DFT results

compound	space group	functional	remark	heat of formation [eV/atom]	observed
ordered MgS0.125Se0.875	P3m1	DFT (PBEsol)	-	-1.24	-
SrSO3	P21/m	SevenNet-0 (machine-learned potential)	-	-2.21	SrSO3 (phase not stated): formation enthalpy -1177 kJ/mol, or -2.44 eV/atom (298 K)
Mo2TiSiC4	P3m1	DFT (r2SCAN)	-	0.09	-
Ta4Ru5	I4/mmm	DFT (LDA)	doubtful: it includes the strain energy of another functional's geometry	-0.22	-